[HSE12s] ZrScP2 in P4/mmm, tetragonal, (110) surface, 5.2 Å film (remark: doubtful): E_vac − E_F = 3.67 eV
[PET-OMat-S (machine-learned potential)] Au6AgSn8 in R-3: ΔE_f = -0.13 eV/atom
[DFT-HSE06] Ba2ZnBi2 in Cmc21: lattice constant a = 4.907 Å, unit cell dimension b = 18.34 Å, unit cell dimension c = 8.561 Å, ρ = 6.534 g/cm³, mean distance to the closest neighbouring atom = 3.145 Å, Bi–neighbour distance averaged over the 2 closest atoms = 2.966 Å
[EAM (force field)] Ni2MoTi3 in P4/mmm, tetragonal (remark: doubtful: it relaxed to a cell whose proportions differ from the given one's by over 8%): lowest Γ-point phonon frequency excluding acoustic modes (imaginary reported as negative) = 116.5 cm^-1
[DFT-HSE06] Ag5Ni4 in I4/mmm, tetragonal: net spin moment = 0.32 μB per atom
[DFT (LDA)] NbRh in P4/mmm: mean density of states in a window of roughly ±0.4 eV centred on E_F = 0.817 states/eV per atom
[DFT-PBEsol] GaZnAuTi in Pmmm, orthorhombic: mean density of states in a window of roughly ±0.4 eV centred on E_F = 0.585 states/eV per atom
[HISS] CuCaSi2 in Cmcm, orthorhombic: volume per atom = 18.4 Å³ per atom